Calculated properties

formula, symmetry, case, method, result, measured
lanthanum platinum germanide LaPtGe2, Cmcm, "(001) facet, 11.0 Å thin film", PBEsol, density of electronic states g(E) within roughly 0.2 eV on either side of the Fermi level 0.561 states/eV per atom, -
potassium cadmium tin sulfide K2CdSnS4, C2, "K_i[0], supercell size: 32 atoms", HSE06, calculated maximum bandgap in the neighbourhood of the Fermi energy 1.778 eV; calculated energy separation between the highest filled and lowest empty states 0.606 eV; net spin magnetisation per cell 1 Bohr magnetons; maximum local spin moment 0.196 Bohr magnetons, undoped K2CdSnS4 (monoclinic): band gap = 2.2 eV